formula  symmetry  case  method  remark  net spin magnetisation per cell [μB]  largest single-site spin moment (m_max) [μB]
SiSe2  P2_1/c, #14  Ir at the Si position (site 2 of 2), 1 of 8 replaced  DFT-LDA  doubtful  0.052  0.021